DFT results

With r2SCAN, we obtain for GeSi7 [Cm] (keeping the SnSi7 lattice) a mean distance to the nearest neighbour of 2.407 Å and a mean distance from the Ge site to its 4 nearest neighbours of 2.443 Å.

With v2-sregTM, we obtain for Al2ZnMgSr [I-4m2] (keeping the SrMgZnGa2 lattice) a calculated band gap of 0.0 eV.

Calculations on ZnCdS2 [R3m] with HSE06 yield a calculated band gap of 2.4 eV.

Calculations on HgNaCsS2 [I-4m2] with PBEsol yield a lowest optical phonon at the zone centre (negative if imaginary) of 40.39 cm⁻¹.